We ran harmonic transition-state theory on rev-vdW-DF2 on the reaction Mo((CH3)3CN)2(N(CH3)2)2* → Mo((CH3)3CN)2(CH3NCH2)(N(CH3)2)* + H* on Mo(110) precovered with 9.1 O per nm² (1.75 nm² cell) (remark: this method missed its lab check on clean surfaces' barriers; the barrier may be too high, as the path starts above the reactants' lowest state; the layer rearranges into a higher form than its reference, and a lower one may exist; may be too fast, as any rise to the separated fragments isn't counted) and found that its log10 of the reactive sticking coefficient at 300 °C, neglecting site blocking by the layer is 0.0.